DFT results

| formula | symmetry | case | theory | remark | result |
|---|---|---|---|---|---|
| InSn | Pm-3m | - | r2SCAN | doubtful | near-Fermi-level density of states (DOS, window half-width ≈ 0.4 eV) 0.531 states/eV per atom; ΔE_mix vs. Im-3m In and Im-3m Sn 6.618 meV per atom |
| ZrMoSe4 | P-6m2 | - | GFN1-xTB (tight binding) | doubtful: it relaxed to a cell whose proportions differ from the given one's by over 8% | near-Fermi-level density of states (DOS, window half-width ≈ 0.4 eV) 0.378 states/eV per atom |
| trigonal HfTaSe4 | P-3m1, trigonal | Hf_Ta^× center, periodic cell with 24 atoms | rev-vdW-DF2 | - | near-Fermi-level density of states (DOS, window half-width ≈ 0.4 eV) 0.335 states/eV per atom |
| rhombohedral SnSb2Se2Te2 | R-3m, rhombohedral | Ga_Sn center, sublattice concentration 1/4 | PBEsol | - | near-Fermi-level density of states (DOS, window half-width ≈ 0.4 eV) 0.393 states/eV per atom |
| rhombohedral ZrTiC2 | R-3m, rhombohedral | - | PBE | - | near-Fermi-level density of states (DOS, window half-width ≈ 0.4 eV) 0.169 states/eV per atom |
| K2NiF4-type Sr2MoO4 | - | - | PBE | - | near-Fermi-level density of states (DOS, window half-width ≈ 0.4 eV) 0.365 states/eV per atom |
| trigonal Co2NiSi6 | P-3m1, trigonal | Fe_Co center, Fe doping level: 12.5% | PBEsol | - | near-Fermi-level density of states (DOS, window half-width ≈ 0.4 eV) 0.274 states/eV per atom |
| trigonal ScInAlAs3 | P3m1, trigonal | In_i^× center, periodic cell with 24 atoms | PBE | - | near-Fermi-level density of states (DOS, window half-width ≈ 0.4 eV) 0.307 states/eV per atom |
| trigonal In2AlNSb2 | P3m1, trigonal | - | PBE | - | near-Fermi-level density of states (DOS, window half-width ≈ 0.4 eV) 0.217 states/eV per atom |
| Hf3TiN4 | Pm-3m | - | WC | - | near-Fermi-level density of states (DOS, window half-width ≈ 0.4 eV) 0.357 states/eV per atom |
| Mo3Mn3Pt2 | P-6m2 | Ga substituting for Pt (site 1 of 2), 25% Ga | PBE | - | near-Fermi-level density of states (DOS, window half-width ≈ 0.4 eV) 0.859 states/eV per atom; spin polarisation near the Fermi level -4.85 %; net μ_spin per cell 4.225 μB; largest local spin magnetic moment μ_spin 1.718 μB |
| AlB2-type TiB2 | P6/mmm | Sc substituting for Ti, 1 in 8 | PBE | - | near-Fermi-level density of states (DOS, window half-width ≈ 0.4 eV) 0.131 states/eV per atom |